First-principles data

DFT (PBEsol) predicts that Ga8ScCa (space group C2/m) has an average of the 20 shortest interatomic distances from the Ca site of 3.494 Å.